Computed values

Calculations on the reaction cyclo[CCCHCHCH]* → CCHCHCHC* on Mo(110) precovered with 10.7 O per nm² (1.12 nm² cell) with harmonic transition-state theory on r²SCAN+rVV10//rev-vdW-DF2 (remark: the same calculation in rev-vdW-DF2 missed its lab check on clean surfaces' barriers; the layer has a lower arrangement that the search missed) yield a 200 °C forward rate constant, log10(k/s⁻¹) of 5.3, a 300 °C forward rate constant, log10(k/s⁻¹) of 6.7 and a 400 °C forward rate constant, log10(k/s⁻¹) of 7.7. With harmonic transition-state theory on RPBE//rev-vdW-DF2, we obtain for BH3(a) → BH2(a) + H(a) on Ir(111) precovered with 1.9 hexafluoroacetylacetonato ligands/nm² (1.61 nm² cell, hfac: hexafluoroacetylacetonate) (remark: no saddle was found on the path) a 200 °C forward rate constant, log10(k/s⁻¹) of 12.2, a 300 °C forward rate constant, log10(k/s⁻¹) of 12.6, a 400 °C forward rate constant, log10(k/s⁻¹) of 12.9 and a log10 k_b (s⁻¹ per site, unit coverages) at 300 °C of 12.7. With harmonic transition-state theory on r²SCAN+rVV10//rev-vdW-DF2, we obtain for the reaction Al(CH3)3* → Al(CH3)2* + CH3* on Al-terminated NiAl(100) (remark: the same calculation in rev-vdW-DF2 missed its lab check on barriers; it probably has a faster way to split; an earlier saddle may be higher) a 200 °C forward rate constant, log10(k/s⁻¹) of 11.2, a 300 °C forward rate constant, log10(k/s⁻¹) of 11.4, a 400 °C forward rate constant, log10(k/s⁻¹) of 11.6, a log10 k_b (s⁻¹ per site, unit coverages) at 300 °C of 3.8 and a log10 of the reactive sticking coefficient at 300 °C of 0.0. With harmonic transition-state theory on r²SCAN+rVV10//rev-vdW-DF2, we obtain for the reaction Ru(C2H5)Cp(CO)2* + O* → Ru(C2H5)Cp(CO)* + CO2* on Ru(10-11) (remark: the same calculation in rev-vdW-DF2 missed its lab check on barriers; the saddle is only one stage's, and another may be higher; the barrier may be far too high, as the path may not begin at the reactant's lowest pose; DFT didn't follow the whole path) a log10 of the forward rate constant in site⁻¹ s⁻¹ at 200 °C and unit coverages of -6.0, a log10 of the forward rate constant in site⁻¹ s⁻¹ at 300 °C and unit coverages of -2.7 and a log10 of the forward rate constant in site⁻¹ s⁻¹ at 400 °C and unit coverages of -0.4. Calculations on the surface reaction Rh(acac)(CO)2* → Rh(CH3C(O)CHC(CH2)O)(CO)2* + H* on the Rh(211) surface carrying 7.9 preadsorbed O per square nanometre (1.78 nm² cell, acac: acetylacetonate) with harmonic transition-state theory on optB88-vdW//rev-vdW-DF2 (remark: the same calculation in rev-vdW-DF2 missed its lab check on clean surfaces' barriers; the surface itself rearranges; the layer rearranges into a higher form than its reference, and a lower one may exist; may be too fast, as any rise to the separated fragments isn't counted) yield a 200 °C forward rate constant, log10(k/s⁻¹) of 0.5, a 300 °C forward rate constant, log10(k/s⁻¹) of 2.5 and a 400 °C forward rate constant, log10(k/s⁻¹) of 3.9. Calculations on the reaction Cu(hfac)(cod)* → Cu(cod)* + hfac* on Al-terminated θ-CuAl2(001) precovered with 15.9 Al per nm² (1.83 nm² cell, cod: 1,5-cyclooctadiene, hfac: hexafluoroacetylacetonate) with harmonic transition-state theory on r²SCAN+rVV10//rev-vdW-DF2 (remark: the same calculation in rev-vdW-DF2 missed its lab check on clean surfaces' barriers; the surface itself rearranges; the saddle has no imaginary mode on a rigid slab; may be too fast, as any rise to the separated fragments isn't counted) yield a 200 °C forward rate constant, log10(k/s⁻¹) of 10.7, a 300 °C forward rate constant, log10(k/s⁻¹) of 11.0 and a 400 °C forward rate constant, log10(k/s⁻¹) of 11.2. With harmonic transition-state theory on RPBE//rev-vdW-DF2, we obtain for the reaction SiH2I2* → SiH2I* + I* on Si-terminated Mo3Si(110) precovered with 3.0 CO per nm² (1.35 nm² cell) (remark: it may split as it lands) a 200 °C forward rate constant, log10(k/s⁻¹) of 10.5, a 300 °C forward rate constant, log10(k/s⁻¹) of 10.9 and a 400 °C forward rate constant, log10(k/s⁻¹) of 11.1. With harmonic transition-state theory on optB88-vdW//rev-vdW-DF2, we obtain for HfH(NH2)Cl(a) → HfHCl(a) + NH2(a), HfN(100), Hf/N termination (remark: the same calculation in rev-vdW-DF2 missed its lab check on barriers) a 200 °C forward rate constant, log10(k/s⁻¹) of 0.6, a 300 °C forward rate constant, log10(k/s⁻¹) of 2.8, a 400 °C forward rate constant, log10(k/s⁻¹) of 4.3 and a log10 k_b (s⁻¹ per site, unit coverages) at 300 °C of 9.6. Calculations on the reaction AlI3* → AlI2* + I* on Al/Sc-terminated Al3Sc(111) precovered with 3.0 (Cp) per nm² (2.03 nm² cell) with harmonic transition-state theory on RPBE//rev-vdW-DF2 (remark: an adsorbed state may be short-lived; may include a further rebuilding of the surface; may be too fast, as any rise to the separated fragments isn't counted) yield a 200 °C forward rate constant, log10(k/s⁻¹) of 10.2, a 300 °C forward rate constant, log10(k/s⁻¹) of 10.6 and a 400 °C forward rate constant, log10(k/s⁻¹) of 10.9. With harmonic transition-state theory on optB88-vdW//rev-vdW-DF2, we obtain for cleavage of SiHCl3* into SiHCl2* + Cl* on a NbSi2(10-12) slab terminated by Si and pre-covered by 7.8 CH3 per nm² (supercell area of 1.53 nm²) (remark: the same calculation in rev-vdW-DF2 missed its lab check on clean surfaces' barriers; the surface itself rearranges; the barrier may be too high, as the path starts above the reactants' lowest state; the layer rearranges into a higher form than its reference, and a lower one may exist; may include a further rebuilding of the surface; the barrier may be too low, as DFT didn't follow the whole path) a 200 °C forward rate constant, log10(k/s⁻¹) of -14.5, a 300 °C forward rate constant, log10(k/s⁻¹) of -9.7, a 400 °C forward rate constant, log10(k/s⁻¹) of -6.4 and a log10 k_b (s⁻¹ per site, unit coverages) at 300 °C of -10.5. Calculations on the reaction SiH3N(CH3)2* → SiH2N(CH3)2* + H* on Si-terminated CoSi2(111) precovered with 5.4 Co per nm² (1.12 nm² cell) with harmonic transition-state theory on optB88-vdW//rev-vdW-DF2 (remark: the same calculation in rev-vdW-DF2 missed its lab check on clean surfaces' barriers; an adsorbed state may be short-lived; it may split as it lands; no saddle was found on the path; may be too fast, as any rise to the separated fragments isn't counted) yield a 200 °C forward rate constant, log10(k/s⁻¹) of 13.0, a 300 °C forward rate constant, log10(k/s⁻¹) of 13.1 and a 400 °C forward rate constant, log10(k/s⁻¹) of 13.1. Calculations on the reaction ZrBr2* → ZrBr* + Br* on Al-terminated D023-ZrAl3(110) with harmonic transition-state theory on rev-vdW-DF2 (remark: this method missed its lab check on barriers; the saddle has no imaginary mode on a rigid slab) yield a 200 °C forward rate constant, log10(k/s⁻¹) of 5.7, a 300 °C forward rate constant, log10(k/s⁻¹) of 6.9, a 400 °C forward rate constant, log10(k/s⁻¹) of 7.7 and a log10 k_b (s⁻¹ per site, unit coverages) at 300 °C of 7.9. Calculations on the elementary step IrF6* → IrF5* + F* on the Ir-precovered (19.1 per nm²) Si-terminated IrSi(011) surface, axes b < a < c (supercell area of 1.57 nm²) with harmonic transition-state theory on optB88-vdW//rev-vdW-DF2 (remark: the same calculation in rev-vdW-DF2 missed its lab check on clean surfaces' barriers; the surface itself rearranges; may be too fast, as any rise to the separated fragments isn't counted) yield a 200 °C forward rate constant, log10(k/s⁻¹) of 12.6, a 300 °C forward rate constant, log10(k/s⁻¹) of 12.7, a 400 °C forward rate constant, log10(k/s⁻¹) of 12.7 and a log10 of the reactive sticking coefficient at 300 °C of 0.0. Calculations on the elementary step CH3C(O)CHCCH2* → CH3CCHCCH2* + O* on the Al/Cu-terminated η2-CuAl(001) surface, with cell axes ordered b < c < a with harmonic transition-state theory on rev-vdW-DF2 (remark: this method missed its lab check on barriers; the surface itself rearranges) yield a 200 °C forward rate constant, log10(k/s⁻¹) of 3.9, a 300 °C forward rate constant, log10(k/s⁻¹) of 5.3, a 400 °C forward rate constant, log10(k/s⁻¹) of 6.4, a log10 k_b (s⁻¹ per site, unit coverages) at 300 °C of 2.0 and a log10 of the reactive sticking coefficient at 300 °C of 0.0. With harmonic transition-state theory on RPBE//rev-vdW-DF2, we obtain for the elementary step SiCl2N(CH3)2* → SiClN(CH3)2* + Cl* on the Si-terminated (210) surface of HfSi (cell with b < c < a) a 200 °C forward rate constant, log10(k/s⁻¹) of 12.5, a 300 °C forward rate constant, log10(k/s⁻¹) of 12.5, a 400 °C forward rate constant, log10(k/s⁻¹) of 12.5 and a log10 k_b (s⁻¹ per site, unit coverages) at 300 °C of 7.2. Calculations on the reaction H2O2* → OOH* + H* on Pt(111) with harmonic transition-state theory on RPBE//rev-vdW-DF2 yield a 200 °C forward rate constant, log10(k/s⁻¹) of 5.2, a 300 °C forward rate constant, log10(k/s⁻¹) of 6.4, a 400 °C forward rate constant, log10(k/s⁻¹) of 7.2, a log10 k_b (s⁻¹ per site, unit coverages) at 300 °C of 9.7 and a log10 of the reactive sticking coefficient at 300 °C of -9.8.